Computed values

Calculations on an O atom (bonded to 1 In, 1 Ga and 1 Zn; 3.44 Å from the defect) at an O vacancy holding one H (charge -1; as H on metal; the missing O was bonded to 3 In; nearest metals In at 1.7 Å, In at 1.8 Å, In at 2.2 Å, Zn at 3.1 Å and In at 3.2 Å) in InGaZnO4 (amorphous) with HSE06 on r2SCAN geometries (remark: such values missed their lab check; a learned potential made the glass; it may ionize in a larger cell; metals trap two of the electrons, and in HSE06 such forms are almost never as stable as charge +1) yield a ¹⁷O quadrupole coupling C_Q (eQV_zz/h) of 5.02 MHz.

With rev-vdW-DF2//r2SCAN+rVV10, we obtain for the reaction O-WCl4* + H2O2 → O-WCl3(OOH)* + HCl (co-reactant's ligand exchange; following O-H* + WCl5 → O-WCl4* + HCl; the grafted W is bonded to one O and one OH of the surface) on SiO2(101) surface (α-cristobalite) bearing 4.9 OH/nm² as single silanols (surface supercell of 1.63 nm²) (remark: r2SCAN+rVV10 missed its lab check on barriers; a lower path may exist; the saddle may be that of another motion) an activation barrier relative to the adsorbed state of 0.95 eV, a transition-state energy relative to the separated reactants of -0.23 eV, a reverse activation energy from an intermediate of 0.22 eV and an energetic span of the reaction path, desorption included (largest rise from any state to a later one) of 1.05 eV.

Calculations on AlMe2(OiPr) adsorbed on Si(100)-(2×1), with one NH2 and one H on each dimer, and every NH2 on the same side of the row (molecularly adsorbed at 0.85 per nm²) with r2SCAN+rVV10 yield a slab deformation energy of 0.23 eV, a ΔE_def of the adsorbate of 0.57 eV, an interaction term of the adsorption energy, with adsorbate and surface in their deformed geometries of -2.37 eV and a non-local dispersion part of the adsorption energy of -0.40 eV.

With r2SCAN+rVV10, we obtain for a single Al adatom at an Bi-substituted A-type step of Al(111), with every second edge atom replaced by Bi (remark: the adatom is metastable, as it's lower once it enters or rearranges the surface; the added element's arrangement is assumed) a shortest distance to an Al atom at the bottom of the step of 2.70 Å and a magnitude of the Hirshfeld spin moment at the step's foot of 0.00 Bohr magnetons.